Simulation summary

single Ar atom on pristine freestanding graphene, in its physisorption well
functional: r2SCAN+rVV10
vertical distance from the central plane of the sheet: 3.32 Å
Bader net charge Q_Ar: 0.00 e
closest Ar···C contact distance between guest and sheet: 3.54 Å
largest shift in position of a sheet atom: 0.02 Å
M$_{tot}$ (spin): 0.00 μ_B

gaseous Zr(OiPr)⁺, triplet, cation of: isopropoxozirconium
functional: ωB97X-D3(BJ)
distance between the zirconium and oxygen atoms: 1.809 Å

S adsorbed on clean Cu(111), coverage 18.2 nm⁻², reaction H2S(g) → S(surface) + H2(g), 0.66 nm² cell
functional: RPBE//r2SCAN+rVV10
remark: r2SCAN+rVV10 missed its lab check; a rebuilt layer, which a real surface needn't reach
mean ΔE$_{rxn}$ from zero up to this coverage: -0.17 eV

clean Al(111), O atom (in C8H10O2Ru; bonded to C; one of 2 alike) of the adsorbed product of the step Ru(dmbd)(CO)3 → Ru(dmbd)(CO)2* + CO* (dmbd = 2,3-dimethylbutadiene), coverage 0.91 per nm²
functional: r2SCAN on r2SCAN+rVV10 geometries
remark: the product may have lower forms
ground-state QTAIM charge of O: -1.17 e
net Bader charge of the core-ionized oxygen atom, core-hole charge included: -0.75 e
number of electrons gained by the adsorbate on core-hole formation from Bader analysis, which overestimates the charge transfer: 0.84

the reaction RuCl(CO)2* → Ru(CO)2* + Cl* on Ru/Si-terminated CsCl-type RuSi(110)
functional: rev-vdW-DF2
remark: the saddle is mainly another motion than the bond's breaking
Ru–Cl distance in the transition state, breaking bond: 3.82 Å
ν$_{imag}$ of the transition state (magnitude, slab frozen): 27 cm^-1
Bader charge on the adsorbate in the transition state (net): -1.26 e
ZPVE correction to the forward barrier height: -0.03 eV

beta-trisilicon tetranitride, substitutional Nb on the Si site, net spin 1 μB at charge -2 and 0 μB at charge -3
functional: HISS
remark: one charge is never the lowest (negative U); such values missed their lab check
E$_{abs}$ for electron photoemission to the conduction band from q = -3 (vertical): 2.28 eV
vertical emission energy for recombination of a valence band hole with the defect in charge state -3: 4.35 eV

a 5-atom Bi cluster on bare α-Al2O3(0001), lowest form found, unreacted with the surface
functional: r2SCAN+rVV10
remark: this method missed its lab check
island binding energy per atom with respect to well-separated adatoms (> 0 if bound): 1.31 eV
single-atom removal energy, referenced to an isolated adatom on the surface: 1.00 eV
cluster binding energy per atom with respect to atoms in vacuum (> 0 if bound): 2.20 eV
E_3 + E_2 − E$_N$ (adsorbed clusters, N the total number of atoms): 1.04 eV

the gas-phase dissociative ionization e⁻ + InCl(NMe3) → InCl + NMe3⁺ + 2 e⁻
functional: B2GP-PLYP-D3(BJ)//ωB97X-D3(BJ)
remark: not checked against measurements
thermodynamic energy threshold E$_{thr}$ at 0 K: 8.36 eV

a-In–Ga–Zn–O with cation ratio In:Ga:Zn = 4:2:3, O atom (bonded to 2 Ga and 2 Zn; 2.77 Å from the defect) at an O vacancy holding one H (charge +1; as H on metal; the missing O was bonded to 2 In and 2 Zn; nearest metals In at 2.0 Å, Zn at 2.2 Å, In at 2.3 Å, Zn at 2.6 Å and In at 3.4 Å)
functional: DFT-r2SCAN
remark: such values missed their lab check; a learned potential made the glass
¹⁷O quadrupolar coupling constant C_Q: 3.01 MHz
EFG asymmetry parameter η: 0.61

a free-standing (100) film of 12 cation layers cut from rock salt (Fm-3m) MgO, bare
functional: r2SCAN+rVV10
remark: not checked against measurements
⟨d$_M$–O⟩ for surface μ_5-O: 2.10 Å
average Bader charge of 5-fold coordinated surface O: -1.68 e

H at the Σ13 (431)[-111] symmetric tilt grain boundary in bcc Mo, one solute atom per 1.01 nm²
functional: DFT-r2SCAN
remark: not checked against measurements
free-surface segregation energy of an interstitial solute in bulk molybdenum (Mo), solute at its post-cleavage position without relocation (negative if favourable): -1.43 eV

a-In–Ga–Zn–O with cation ratio In:Ga:Zn = 4:1:1, In atom (neighbours O at 2.12, 2.15, 2.15 and 2.26 Å; H at 1.79 Å; nearest metal Ga at 3.08 Å; 1.79 Å from the defect) at an O vacancy holding one H (charge +1; as H on metal; the missing O was bonded to 4 In; nearest metals In at 2.0 Å, In at 2.3 Å, In at 2.6 Å, In at 2.6 Å and In at 3.5 Å)
functional: HSE06 on r2SCAN geometries
remark: such values missed their lab check, which had only other elements; a learned potential made the glass
C_Q (e²qQ/h) of ¹¹⁵In: 404 MHz
EFG asymmetry parameter η: 0.67

SiH$_2$I/NiSi(111) (Ni/Si termination, Cp precoverage 1.9 nm⁻²), 1.54 nm² cell
functional: r2SCAN+rVV10//rev-vdW-DF2
remark: the same calculation in rev-vdW-DF2 missed its lab check on clean surfaces; the clean surface's cell may differ in width
coverage-induced change in adsorption energy from the clean surface (positive if weaker): -0.08 eV

4H-SiC(0001) surface with each topmost Si atom terminated by one H atom, etch step (*C)3SiH + H2O(g) + H2O(g) → (*C)3Si(OH) + H2(g) + H2O(g) (H2O replacing H, with a second H2O as the proton's relay), 0.98 nm² cell
functional: HSE06-D3(BJ)//r2SCAN+rVV10
remark: on the hexagonally stacked one of this polytype's two terraces
calculated initial thin-slab band gap including surface states: 3.44 eV
slab valence band maximum (VBM) including surface states, relative to vacuum, before reaction: -6.51 eV
energy of the lowest unoccupied state of the initial slab, referenced to vacuum: -3.07 eV
calculated energy gap E$_g$ of the thin slab with its surface states at the transition state: 3.40 eV
calculated band gap E$_g$ of the thin slab after reaction (surface states included, any gas-phase product removed): 3.42 eV
slab HOMO energy vs. vacuum after reaction, with any gas-phase product removed: -6.41 eV

monoclinic (P21/c) Hf0.5Zr0.5O2 with Sc on 6.25% of the cation sites and compensating vacancies on 1.56% of the O sites, clamped to the polar phase's (111) plane at +2% biaxial strain, in its own lowest orientation, one quasi-random Hf15Zr15Sc2O63 cell
functional: r2SCAN+rVV10
volume per cation: 33.54 Å³
mean biaxial stress (tension positive): -2.4 GPa

isolated system of one neutral arsenic atom and one neutral strontium atom, lowest electronic state found, spin-unrestricted
functional: scalar-relativistic Hartree-Fock
remark: unlike r2SCAN's
N$_α$ − N$_β$ at R = 0.4 Å: 3
N$_α$ − N$_β$ at R = 0.7 Å: 3
N$_α$ − N$_β$ at R = 2.4 Å: 3

cubic boron monoarsenide (#216), Li at an interstitial site
functional: r2SCAN with HSE06 band edges
remark: a lower state may be missing
maximum stable charge state: 1 e
minimum stable charge q$_{min}$: 0.00 e

isolated system of one neutral zinc atom and one neutral molybdenum atom, lowest electronic state found, classical scattering by the repulsive part of the potential, by centre-of-mass energy
functional: scalar-relativistic r2SCAN
remark: not checked against measurements
transport cross section at 100 eV: 4.14 Å²
transport cross section at 300 eV: 2.55 Å²
transport cross section at 1000 eV: 1.41 Å²
transport cross section at 3000 eV: 0.763 Å²

one O atom on free-standing pristine graphene
functional: r2SCAN+rVV10
remark: barely checked against measurements
binding energy at the most stable site (relative to the free atom, positive if bound): 1.79 eV
energy relative to ½ O2 (at its deepest site): 1.01 eV

CH$_3$N(C)CH$_2$CNCH$_3$(ads) → CH$_3$N(C)CH$_2$CNCH$_2$(ads) + H(ads) on the Co(0001) surface
functional: optB88-vdW//rev-vdW-DF2
remark: the same calculation in rev-vdW-DF2 missed its lab check
activation energy (E$_a$) relative to the adsorbed reactant state: 1.12 eV

amorphous InGaZnO4 (cooled at 270 K/ps), O atom (bonded to 1 Ga and 3 Zn at 1.87 to 2.15 Å), defect-free, quenched sample 4
functional: DFT-r2SCAN
remark: such values missed their lab check; a learned potential made the glass
¹⁷O quadrupolar coupling constant C_Q: -2.84 MHz
EFG asymmetry parameter η: 0.71

a-In–Ga–Zn–O with cation ratio In:Ga:Zn = 10:1:1, O atom (bonded to 2 In, 1 Ga and 1 Zn; 3.91 Å from the defect) at interstitial H (charge +1; as a hydroxyl; nearest metals In at 2.5 Å, In at 2.7 Å, Ga at 2.7 Å, In at 2.8 Å and In at 2.9 Å)
functional: DFT-r2SCAN
remark: not checked against measurements; a learned potential made the glass; includes a lasting rearrangement of the glass; without the cell's charged background, about 0.2 eV higher per unit of positive charge; with the core hole its sign may differ
initial-state oxygen 1s core-electron binding energy minus its mean value in the film without defects: 0.33 eV
defect-induced initial-state shift in the O 1s binding energy of the same atom: 0.08 eV

NH$_3$-mediated Si–O bond scission in the SiO$_2$ model cluster Si(OSiH$_3$)(OH)$_2$-OSiH$_3$ in water, 3 further explicit waters, etchant at 1 mol/L, associative path
functional: r2SCAN-D4/SMD//B3LYP-D4
remark: this method missed its lab check
ΔG(separated reactants → reactant complex) at 25 °C: 3.4 kJ/mol
ΔG$_{TS1}$ relative to the sum of the isolated reactants (Si–N bond making, T = 25 °C): 53.5 kJ/mol
relative free energy ΔG of the adduct IM1 at 25 °C (separated reactants taken as zero): 40.4 kJ/mol
Gibbs free energy change ΔG on going from the separated reactants to the second TS (Si–O bond formation) at 25 °C: 83.3 kJ/mol
ΔG of the second intermediate vs. separated reactants (adduct, 25 °C): 79.0 kJ/mol
ΔG(separated reactants → TS3) at 25 °C with 3 H transfers in TS3: 107.9 kJ/mol

amorphous InZnO_x (In/Zn = 1/5), O atom (bonded to 1 In and 3 Zn; 3.67 Å from the defect) at an O vacancy holding two H (charge +2; as one H on metal and a hydroxyl; the missing O was bonded to 1 In and 3 Zn; nearest metals Zn at 1.9 Å, Zn at 2.2 Å, In at 2.3 Å, Zn at 2.8 Å and Zn at 3.1 Å)
functional: HSE06 on r2SCAN geometries
remark: such values missed their lab check; a learned potential made the glass
¹⁷O quadrupolar coupling constant C_Q: -3.03 MHz